GaBNSb (Pmm2) was studied in rev-vdW-DF2, where its enthalpy of formation equals 0.17 eV per atom.

Al3Ge (P6_3/mmc) was studied in PBE, where its enthalpy of formation equals 0.11 eV per atom.

Within PET-OMAD-S+D3(BJ) (machine-learned potential), AlPS2Te2 (C2) (remark: without LO-TO splitting) is found to have a highest Γ-point phonon frequency of 501 cm^-1.

Within PBE, NbAsI (Cm) (uniaxial [100] strain of -4.5%) is found to have a cell parameter a of 18.66 Å, a lattice parameter b of 3.612 Å, a c of 7.012 Å, a mass density of 6.222 g/cm³, an average nearest-neighbor distance of 2.627 Å and a minimum first-shell distance around Nb of 2.482 Å.